DFT results

We ran SCAN+rVV10 on cubic Ba3MgTe4 (Pm-3m) (remark: doubtful: the cell and its end members may not have kept one structure) and found that its excess enthalpy over a mechanical mixture of Fm-3m BaTe and Fm-3m MgTe is 164.4 meV per atom.